Simulation summary

When the Si-terminated IrSi(011) surface with one Si atom at 4.5 Å depth replaced by S (axes chosen so that b < a < c) is calculated with rev-vdW-DF2 (remark: this method missed its lab check on pure metals; a whole plane shifted sideways, so it may depend on the slab's size), the substitution energy (S taken from gaseous H2S minus H2, Si returned to solid Si) is 1.51 eV.

When substitutional I on one Si site 0.5 Å below the Si-terminated (112) surface of tetragonal MoSi2 (iodine relaxes away from the ideal site) is calculated with RPBE on rescaled rev-vdW-DF2 geometries (remark: the same calculation in rev-vdW-DF2 missed its lab check on pure metals), the substitution energy (I taken from gaseous HI minus ½ H2, Si returned to solid Si) is -0.13 eV and the segregation energy (from the like site 4.4 Å deep, negative if this site is favored) is -4.51 eV.

We ran BEEF-vdW on rescaled rev-vdW-DF2 geometries on Nb_Al in Al3Sc(111) (Al/Sc-terminated, site depth 2.5 Å) (remark: the same calculation in rev-vdW-DF2 missed its lab check on pure metals) and found that its substitution energy (Nb taken from solid Nb, Al returned to solid Al) is 1.00 eV and its segregation energy (from the like site 4.9 Å deep, negative if this site is favored) is -0.14 eV.

We ran BEEF-vdW on rescaled rev-vdW-DF2 geometries on Ge in place of one Co atom 3.0 Å below the Co/Si-terminated CoSi(100) surface (remark: the same calculation in rev-vdW-DF2 missed its lab check on pure metals; the clean slab may be magnetic; metastable, as a structure with a displaced host atom lies over 1 eV lower) and found that its substitution energy (Ge taken from solid Ge, Co returned to ferromagnetic solid Co) is 2.98 eV.

When the C_Si defect 0.6 Å beneath the Ni-terminated (100) surface of δ-Ni2Si (axes chosen so that b < a < c) is calculated with RPBE on rescaled rev-vdW-DF2 geometries (remark: the same calculation in rev-vdW-DF2 missed its lab check on pure metals; the clean slab may be magnetic), the substitution energy (C taken from gaseous CH4 minus 2 H2, Si returned to solid Si) is 3.98 eV.

We ran BEEF-vdW on rescaled rev-vdW-DF2 geometries on carbon incorporated substitutionally at one lattice site 4.0 Å into ferromagnetic cobalt from its (0001) surface (carbon relaxes away from the ideal site) (remark: the same calculation in rev-vdW-DF2 missed its lab check on pure metals) and found that its substitution energy (C taken from gaseous CH4 minus 2 H2, Co returned to ferromagnetic solid Co) is 3.72 eV.

When B-doped Cu(110) (one substitutional dopant, site 1.2 Å below the surface) (boron relaxes away from the ideal site) is calculated with RPBE on rescaled rev-vdW-DF2 geometries (remark: the same calculation in rev-vdW-DF2 missed its lab check on pure metals; a whole plane shifted sideways, so it may depend on the slab's size), the substitution energy (B taken from gaseous BH3 minus 3/2 H2, Cu returned to solid Cu) is 0.54 eV.

We ran RPBE on rescaled rev-vdW-DF2 geometries on Ru/Si-terminated CsCl-type RuSi(110) with one Ru atom replaced by As at a depth of 2.2 Å (remark: the same calculation in rev-vdW-DF2 missed its lab check on pure metals; metastable, as a structure with a displaced host atom lies lower) and found that its substitution energy (As taken from gaseous AsH3 minus 3/2 H2, Ru returned to solid Ru) is 3.26 eV and its segregation energy (from the like site 4.2 Å deep, negative if this site is favored) is -0.68 eV.

We ran BEEF-vdW on rescaled rev-vdW-DF2 geometries on Cu_Al in IrAl(110) (Al/Ir-terminated, site depth 2.2 Å) (remark: the same calculation in rev-vdW-DF2 missed its lab check on pure metals) and found that its substitution energy (Cu taken from solid Cu, Al returned to solid Al) is 2.24 eV and its segregation energy (from the like site 4.4 Å deep, negative if this site is favored) is 0.25 eV.

When W_Ta in a-Ru37Ta37N26 (avg. over sites) is calculated with RPBE on r²SCAN geometries (remark: not checked against measurements; a learned potential made the glass; only 2 sites gave a value), the substitution energy (against bulk W and bulk Ta) is 1.27 eV.

When Al in place of one Si atom 4.9 Å below the Ni/Si-terminated NiSi(111) surface (axes b < a < c) is calculated with BEEF-vdW on rescaled rev-vdW-DF2 geometries (remark: the same calculation in rev-vdW-DF2 missed its lab check on pure metals), the substitution energy (Al taken from solid Al, Si returned to solid Si) is -0.13 eV.

When W-doped Mo(100) (one substitutional dopant, site 1.4 Å below the surface) is calculated with r²SCAN+rVV10 on rescaled rev-vdW-DF2 geometries (remark: the same calculation in rev-vdW-DF2 missed its lab check on pure metals), the substitution energy (W taken from solid W, Mo returned to solid Mo) is 0.04 eV and the segregation energy (from the like site 4.6 Å deep, negative if this site is favored) is 0.02 eV.

We ran RPBE on rescaled rev-vdW-DF2 geometries on titanium incorporated substitutionally at one lattice site 1.7 Å into ferromagnetic nickel from its (100) surface (remark: the same calculation in rev-vdW-DF2 missed its lab check on pure metals) and found that its substitution energy (Ti taken from solid Ti, Ni returned to ferromagnetic solid Ni) is -1.57 eV and its segregation energy (from the like site 5.2 Å deep, negative if this site is favored) is -0.15 eV.

We ran rev-vdW-DF2 on As in place of one Rh atom in the top plane of the Rh(111) surface (remark: this method missed its lab check on pure metals) and found that its substitution energy (As taken from gaseous AsH3 minus 3/2 H2, Rh returned to solid Rh) is -2.24 eV and its segregation energy (from the like site 4.3 Å deep, negative if this site is favored) is -1.46 eV.

We ran BEEF-vdW on rescaled rev-vdW-DF2 geometries on the Al-terminated Al3Ti(110) surface with one Al atom at 5.4 Å depth replaced by W (remark: the same calculation in rev-vdW-DF2 missed its lab check on pure metals) and found that its substitution energy (W taken from solid W, Al returned to solid Al) is 1.51 eV.

We ran r²SCAN+rVV10 on rescaled rev-vdW-DF2 geometries on Cl in place of one Al atom 4.3 Å below the Al/Rh-terminated RhAl(110) surface (remark: the same calculation in rev-vdW-DF2 missed its lab check on pure metals) and found that its substitution energy (Cl taken from gaseous HCl minus ½ H2, Al returned to solid Al) is 6.64 eV.